Relaxed structures from a DFT study of Mn on B's site at the P core of the 30° Shockley partial in BP (F-43m)

They can include metastable forms and reference structures, such as a clean host or a free molecule. Learned potentials proposed many of the starting structures, and made any amorphous part.

The defect in the dipole's cell (B287MnP288, charge +2, net moment 4 μB), relaxed in r2SCAN:
576
Lattice="17.1489 -15.7539 0.7958 16.2748 15.7539 -0.6512 0 0 12.8304" pbc="T T T"
B 10.036 5.606 -0.214
P 10.028 7.58 -0.246
B 11.891 8.212 -0.155
B 22.996 8.185 -0.197
P 13.772 4.91 -0.096
P 19.336 4.909 -0.081
B 15.626 5.561 -0.078
B 21.174 5.569 -0.125
P 15.607 7.527 -0.095
P 21.155 7.523 -0.136
B 17.46 8.174 -0.092
P 17.465 10.138 -0.073
P 11.901 10.182 -0.138
B 13.771 10.815 -0.082
B 19.314 10.784 -0.091
P 11.988 2.275 -0.042
P 17.547 2.289 -0.007
B 13.83 2.942 -0.035
B 19.381 2.948 -0.036
P 19.336 12.745 -0.04
P 13.817 12.781 -0.017
B 15.688 13.432 0.003
P 15.794 -0.333 0.096
B 12.132 0.308 0.094
B 17.624 0.323 0.073
Mn 7.909 2.882 0.06
P 14.047 -2.96 0.196
B 21.47 -2.279 0.214
P 10.34 -0.385 0.17
B 10.371 -2.357 0.253
P 23.416 -5.539 0.358
B 8.579 -5.031 0.381
B 25.288 -4.861 0.448
P 8.578 -3.119 0.379
P 25.293 -2.857 0.406
P 6.719 -5.634 0.468
B 4.899 -2.369 0.574
B 27.208 -2.252 0.724
P 4.941 -0.385 0.702
B 3.167 0.326 0.776
P 32.964 -0.335 0.917
P 3.351 2.304 0.943
B 31.148 0.336 0.965
B 5.263 2.945 0.986
P 27.365 -0.284 1.088
P 5.307 4.926 1.074
B 27.6 3.021 1.227
B 7.187 5.583 1.249
P 27.621 4.963 1.259
B 9.072 8.222 1.324
P 25.769 2.393 1.411
P 10.973 4.903 1.435
B 23.937 5.605 1.374
P 23.924 7.545 1.381
B 22.144 2.965 1.506
P 16.562 4.907 1.536
P 22.107 4.923 1.466
B 12.831 5.565 1.489
B 18.407 5.559 1.523
P 12.818 7.54 1.466
P 18.386 7.52 1.508
B 14.679 8.184 1.505
B 20.232 8.17 1.479
P 20.23 10.125 1.495
P 14.69 10.154 1.525
B 16.55 10.8 1.54
P 7.684 -0.542 1.604
B 20.408 0.332 1.646
P 9.356 2.119 1.609
P 14.773 2.286 1.598
P 20.319 2.296 1.569
B 11.106 2.924 1.565
B 16.613 2.942 1.587
P 16.589 12.767 1.598
B 18.444 13.422 1.588
B 16.819 -12.772 1.738
P 13.033 -0.348 1.73
P 18.576 -0.329 1.679
P 24.076 -0.276 1.667
B 14.862 0.321 1.694
P 14.966 -13.433 1.752
P 16.867 -10.806 1.802
B 18.727 -10.154 1.815
P 18.745 -8.185 1.844
B 15.037 -7.532 1.844
P 15.022 -5.571 1.837
B 16.867 -4.915 1.825
P 16.824 -2.95 1.782
B 13.117 -2.312 1.8
B 18.668 -2.294 1.777
B 9.439 0.205 1.797
B 13.187 -10.143 1.853
P 13.192 -8.187 1.874
B 20.607 -7.533 1.883
P 20.601 -5.561 1.87
B 11.323 -4.947 1.893
B 22.461 -4.897 1.93
P 11.293 -2.99 1.863
P 22.43 -2.925 1.864
B 24.283 -2.232 1.923
P 24.349 -8.183 2.032
B 9.499 -7.568 1.97
P 9.491 -5.626 1.978
B 7.651 -2.441 1.97
B 25.762 0.534 1.989
P 26.233 -5.541 2.096
B 5.8 -4.99 2.095
P 5.812 -3.048 2.127
B 28.116 -4.916 2.249
P 28.155 -2.943 2.319
B 6.028 0.286 2.263
B 30.054 -2.311 2.387
P 2.262 -0.344 2.364
B 0.446 0.332 2.411
P 30.242 -0.333 2.553
B 28.462 0.338 2.636
P 6.235 2.246 2.595
P 28.513 2.331 2.778
P 8.148 4.867 2.893
B 26.701 5.613 2.883
B 8.171 2.852 2.963
B 24.842 3.111 2.978
P 24.842 5.012 2.973
B 10.014 5.552 2.997
P 10.007 7.544 2.961
B 23.003 8.176 3.012
P 23.057 2.332 3.115
P 13.777 4.909 3.117
P 19.341 4.908 3.126
B 15.628 5.562 3.131
B 21.18 5.567 3.082
P 15.61 7.528 3.113
P 21.159 7.522 3.071
B 11.878 8.193 3.054
B 17.463 8.177 3.116
P 17.47 10.143 3.134
P 11.891 10.172 3.072
B 13.764 10.809 3.129
B 19.323 10.792 3.115
B 23.093 0.354 3.22
P 12.023 2.274 3.193
P 17.554 2.289 3.202
B 13.852 2.94 3.197
B 19.389 2.946 3.172
P 13.809 12.778 3.196
P 19.358 12.757 3.163
B 15.679 13.431 3.216
P 17.723 -13.437 3.331
B 19.594 -12.776 3.349
P 15.811 -0.333 3.302
P 21.305 -0.316 3.284
B 12.088 0.303 3.332
B 17.643 0.324 3.278
B 14.071 -12.763 3.38
P 14.103 -10.801 3.438
P 19.651 -10.809 3.417
B 15.95 -10.148 3.416
P 15.962 -8.184 3.443
B 17.815 -7.532 3.445
P 17.802 -5.566 3.437
B 14.092 -4.923 3.443
P 14.053 -2.961 3.405
P 19.613 -2.947 3.405
B 15.887 -2.298 3.377
B 21.459 -2.279 3.425
P 10.267 -0.427 3.428
B 21.528 -10.167 3.471
P 21.546 -8.187 3.5
B 12.268 -7.541 3.49
P 12.255 -5.588 3.487
B 19.655 -4.913 3.456
B 10.368 -2.365 3.486
P 10.428 -8.203 3.55
B 23.413 -7.523 3.601
P 23.419 -5.539 3.568
B 8.555 -4.968 3.596
P 8.543 -3.007 3.598
P 25.305 -2.87 3.607
P 6.718 -5.63 3.678
B 25.294 -4.866 3.654
B 4.939 -2.354 3.772
B 27.232 -2.264 3.915
P 5.08 -0.374 3.876
B 25.797 0.53 3.877
B 3.248 0.321 3.953
P 32.94 -0.336 4.146
P 3.38 2.303 4.137
P 27.477 -0.298 4.189
B 31.119 0.336 4.199
B 5.279 2.946 4.2
P 5.314 4.92 4.287
B 27.613 3.027 4.404
B 7.195 5.547 4.449
P 25.792 2.387 4.479
P 27.625 4.966 4.459
B 9.069 8.215 4.531
P 10.961 4.896 4.641
B 23.936 5.605 4.608
P 23.925 7.544 4.605
P 9.13 2.223 4.684
B 11.003 2.919 4.723
B 22.14 2.966 4.725
P 16.564 4.908 4.744
P 22.105 4.925 4.683
B 12.825 5.559 4.697
B 18.408 5.56 4.729
P 12.813 7.532 4.673
P 18.386 7.52 4.715
B 14.677 8.18 4.711
B 20.231 8.169 4.686
P 14.69 10.149 4.731
P 20.228 10.123 4.704
B 16.551 10.799 4.745
P 24.181 -0.27 4.765
P 14.787 2.287 4.811
P 20.316 2.296 4.786
B 16.622 2.943 4.8
P 16.593 12.765 4.8
B 18.451 13.423 4.788
B 16.815 -12.77 4.949
P 13.054 -0.347 4.925
P 18.567 -0.33 4.904
B 14.876 0.321 4.894
B 20.391 0.332 4.877
P 14.959 -13.433 4.966
P 16.866 -10.805 5.01
B 18.727 -10.152 5.022
P 15.021 -5.57 5.047
B 16.866 -4.914 5.034
P 16.822 -2.951 4.993
B 13.122 -2.313 5.007
B 18.665 -2.294 4.989
B 9.286 0.268 5.008
B 13.189 -10.14 5.057
P 13.193 -8.186 5.083
P 18.745 -8.183 5.051
B 15.037 -7.531 5.052
B 20.609 -7.532 5.09
P 20.604 -5.558 5.077
B 11.327 -4.953 5.102
B 22.466 -4.891 5.136
P 11.301 -3 5.072
P 22.441 -2.916 5.068
B 24.306 -2.225 5.113
P 24.355 -8.209 5.229
B 9.5 -7.569 5.168
P 9.493 -5.628 5.168
P 26.229 -5.546 5.304
B 5.794 -4.99 5.305
B 7.624 -2.436 5.267
P 5.797 -3.049 5.35
B 28.109 -4.915 5.461
P 28.143 -2.938 5.535
P 2.293 -0.344 5.545
B 5.915 0.311 5.542
B 30.037 -2.308 5.601
B 0.474 0.332 5.597
P 7.615 -0.543 5.671
P 30.156 -0.324 5.788
P 6.189 2.271 5.83
B 28.311 0.359 5.873
P 28.466 2.337 5.989
P 8.128 4.875 6.11
B 26.706 5.603 6.09
B 8.12 2.876 6.173
B 24.904 2.96 6.178
P 24.874 4.932 6.177
B 10.003 5.55 6.205
P 10.004 7.54 6.168
B 22.996 8.184 6.218
P 23.084 2.312 6.316
P 13.771 4.91 6.321
P 19.337 4.909 6.335
B 15.625 5.561 6.338
B 21.175 5.569 6.29
P 15.607 7.527 6.321
P 21.156 7.523 6.279
B 11.875 8.189 6.26
B 17.46 8.175 6.323
P 17.465 10.139 6.342
P 11.892 10.167 6.276
B 13.765 10.807 6.333
B 19.315 10.787 6.323
B 23.227 0.358 6.401
P 11.972 2.277 6.371
P 17.551 2.289 6.414
B 13.821 2.944 6.385
B 19.384 2.948 6.383
P 13.813 12.775 6.397
P 19.339 12.75 6.372
B 15.684 13.429 6.416
P 17.732 -13.437 6.53
B 19.604 -12.777 6.544
P 15.796 -0.334 6.516
P 21.377 -0.317 6.471
B 12.129 0.312 6.511
B 17.625 0.324 6.491
B 14.045 -12.769 6.587
P 14.093 -10.804 6.645
P 19.653 -10.81 6.621
B 15.945 -10.15 6.622
P 15.96 -8.185 6.65
P 17.803 -5.565 6.643
P 14.048 -2.96 6.616
P 19.618 -2.943 6.61
B 15.883 -2.299 6.588
B 21.47 -2.277 6.629
P 10.335 -0.37 6.586
B 21.527 -10.167 6.679
P 21.546 -8.189 6.706
B 12.266 -7.544 6.701
B 17.813 -7.53 6.651
P 12.251 -5.589 6.698
B 14.089 -4.922 6.653
B 19.657 -4.91 6.662
B 10.368 -2.349 6.673
P 10.423 -8.202 6.759
B 23.416 -7.535 6.799
P 23.418 -5.545 6.772
B 8.579 -5.031 6.798
P 8.579 -3.119 6.796
P 25.292 -2.86 6.821
P 6.72 -5.635 6.882
B 25.288 -4.863 6.862
B 4.902 -2.353 6.981
B 27.208 -2.253 7.139
P 4.952 -0.357 7.106
B 3.168 0.331 7.188
P 32.96 -0.337 7.328
B 31.145 0.336 7.377
P 3.349 2.31 7.352
B 5.252 2.953 7.419
P 27.365 -0.285 7.503
P 5.3 4.926 7.502
B 27.6 3.021 7.642
P 27.621 4.963 7.675
B 7.182 5.559 7.661
B 9.067 8.215 7.736
P 25.769 2.393 7.827
P 10.96 4.905 7.846
B 23.937 5.605 7.789
P 23.924 7.545 7.796
P 9.135 2.243 7.874
B 10.996 2.932 7.93
B 22.146 2.965 7.922
P 22.107 4.924 7.882
B 12.823 5.562 7.904
B 18.406 5.559 7.938
P 12.812 7.535 7.88
P 18.385 7.52 7.923
B 14.675 8.181 7.919
B 20.231 8.17 7.894
P 20.229 10.124 7.909
P 14.687 10.15 7.939
P 7.666 -0.546 8.018
P 14.761 2.288 8.013
P 20.321 2.296 7.985
B 16.607 2.943 8.004
P 16.56 4.907 7.951
B 16.547 10.798 7.954
P 16.586 12.765 8.011
B 18.44 13.419 7.999
B 16.808 -12.77 8.142
P 13.024 -0.341 8.147
P 18.578 -0.329 8.096
P 24.076 -0.275 8.082
B 14.856 0.323 8.111
B 20.409 0.333 8.062
P 14.96 -13.433 8.161
P 16.864 -10.805 8.213
B 18.723 -10.15 8.225
B 16.867 -4.915 8.241
P 16.825 -2.951 8.199
B 13.112 -2.307 8.218
B 18.668 -2.294 8.193
B 9.375 0.292 8.153
B 13.187 -10.143 8.268
P 13.193 -8.189 8.29
P 18.743 -8.183 8.256
B 15.037 -7.532 8.259
B 20.605 -7.531 8.294
P 15.022 -5.571 8.253
P 20.6 -5.559 8.283
B 11.32 -4.942 8.311
B 22.459 -4.892 8.339
P 11.287 -2.98 8.279
P 22.429 -2.923 8.276
B 24.283 -2.231 8.336
P 24.349 -8.201 8.437
B 9.499 -7.567 8.386
P 9.49 -5.624 8.395
B 7.645 -2.442 8.386
B 25.762 0.534 8.404
P 26.231 -5.546 8.508
B 5.798 -4.99 8.506
P 5.806 -3.049 8.535
B 28.114 -4.92 8.663
P 28.154 -2.946 8.733
B 6.012 0.287 8.683
B 30.053 -2.313 8.802
P 2.253 -0.348 8.77
B 0.438 0.332 8.819
P 30.241 -0.334 8.967
P 6.186 2.256 9.016
B 28.461 0.337 9.051
P 28.513 2.331 9.193
P 8.123 4.887 9.312
B 26.701 5.613 9.299
B 8.104 2.883 9.378
B 24.843 3.112 9.394
P 24.842 5.012 9.389
B 10.002 5.555 9.411
P 10.003 7.546 9.375
B 23.002 8.177 9.426
P 23.059 2.332 9.53
P 13.768 4.91 9.528
P 19.34 4.908 9.541
B 15.623 5.56 9.545
B 21.18 5.567 9.497
P 15.606 7.526 9.527
P 21.158 7.522 9.486
B 11.875 8.193 9.469
B 17.46 8.174 9.53
P 17.466 10.138 9.548
P 11.89 10.172 9.486
B 13.764 10.809 9.544
B 19.317 10.785 9.529
B 23.093 0.354 9.635
P 11.95 2.282 9.585
P 17.552 2.289 9.615
B 13.81 2.943 9.595
B 19.388 2.946 9.586
P 19.348 12.746 9.575
P 13.808 12.778 9.611
B 15.679 13.43 9.63
P 17.7 -13.436 9.731
B 19.553 -12.772 9.738
P 15.808 -0.332 9.716
P 21.306 -0.316 9.7
B 12.062 0.317 9.741
B 17.641 0.324 9.692
B 14.071 -12.763 9.794
P 19.638 -10.805 9.827
B 15.95 -10.149 9.83
P 14.051 -2.959 9.819
P 19.613 -2.947 9.82
B 15.886 -2.298 9.791
B 21.459 -2.278 9.839
P 10.226 -0.368 9.814
P 14.102 -10.802 9.852
B 21.513 -10.157 9.885
P 15.962 -8.185 9.858
P 21.539 -8.18 9.912
B 12.268 -7.541 9.905
B 17.814 -7.531 9.859
P 12.255 -5.586 9.9
P 17.802 -5.566 9.852
B 14.092 -4.922 9.858
B 19.655 -4.912 9.87
B 10.348 -2.33 9.886
P 10.428 -8.203 9.966
B 23.406 -7.51 9.996
P 23.415 -5.532 9.972
B 8.553 -4.964 10.011
P 8.536 -3.001 10.013
P 25.305 -2.869 10.021
P 6.716 -5.628 10.091
B 25.293 -4.863 10.065
B 4.925 -2.376 10.177
B 27.233 -2.264 10.329
P 5.044 -0.412 10.27
B 25.798 0.53 10.292
B 3.226 0.316 10.357
P 3.307 2.305 10.512
P 27.478 -0.298 10.604
P 32.939 -0.336 10.56
B 31.118 0.335 10.613
B 5.158 2.951 10.55
P 5.292 4.929 10.697
B 27.615 3.026 10.82
B 7.167 5.616 10.833
P 25.794 2.387 10.894
P 27.626 4.966 10.874
B 9.068 8.227 10.942
B 23.936 5.606 11.023
P 23.924 7.546 11.02
P 9.101 2.241 11.083
B 22.14 2.967 11.14
P 10.959 4.912 11.055
P 22.105 4.925 11.098
B 12.826 5.563 11.11
B 18.406 5.559 11.143
P 12.815 7.538 11.088
P 18.385 7.519 11.13
B 14.678 8.181 11.126
B 20.23 8.168 11.101
P 20.226 10.122 11.119
P 14.69 10.151 11.146
P 24.182 -0.27 11.18
P 14.77 2.288 11.213
P 20.316 2.296 11.2
B 10.979 2.934 11.157
B 16.612 2.943 11.206
P 16.561 4.907 11.157
B 16.551 10.798 11.161
P 16.593 12.765 11.216
B 18.451 13.419 11.204
P 13.043 -0.343 11.332
P 18.566 -0.329 11.318
B 14.868 0.322 11.302
B 20.391 0.331 11.291
P 14.958 -13.434 11.381
B 16.812 -12.771 11.363
P 16.863 -10.805 11.426
B 18.723 -10.151 11.437
B 16.866 -4.915 11.449
P 16.822 -2.951 11.407
B 13.117 -2.309 11.416
B 18.665 -2.294 11.403
B 9.265 0.286 11.438
B 13.19 -10.14 11.472
P 13.193 -8.186 11.497
P 18.744 -8.182 11.466
B 15.037 -7.531 11.467
B 20.606 -7.528 11.505
P 15.022 -5.57 11.461
P 20.603 -5.556 11.492
B 11.323 -4.945 11.508
B 22.466 -4.891 11.548
P 11.293 -2.986 11.473
P 22.441 -2.916 11.482
B 24.307 -2.225 11.527
P 24.337 -8.166 11.623
B 9.499 -7.568 11.582
P 9.492 -5.627 11.582
P 26.23 -5.537 11.717
B 5.793 -4.992 11.72
B 7.62 -2.43 11.685
P 5.792 -3.052 11.764
B 28.111 -4.911 11.876
P 28.145 -2.934 11.949
B 5.842 0.236 11.93
B 30.039 -2.306 12.017
P 2.288 -0.346 11.96
B 0.471 0.331 12.014
P 7.596 -0.533 12.091
P 5.946 2.167 12.097
P 30.158 -0.322 12.204
B 28.312 0.359 12.289
P 28.468 2.337 12.406
P 8.149 5.082 12.464
B 26.706 5.603 12.504
B 24.904 2.96 12.593
P 24.873 4.932 12.592
P 23.084 2.312 12.731
B 23.227 0.357 12.816
P 17.728 -13.438 12.95
P 21.377 -0.318 12.887
B 14.049 -12.77 13.006
B 19.596 -12.779 12.96
P 19.648 -10.811 13.037
B 15.946 -10.151 13.04
P 19.618 -2.944 13.026
B 15.882 -2.299 13
P 14.095 -10.804 13.062
B 21.52 -10.163 13.091
P 15.961 -8.186 13.066
P 21.543 -8.185 13.122
B 12.266 -7.542 13.113
B 17.814 -7.532 13.068
P 12.25 -5.586 13.108
P 17.804 -5.565 13.059
B 14.088 -4.922 13.065
B 19.658 -4.91 13.078
P 10.423 -8.202 13.173
B 23.411 -7.527 13.215
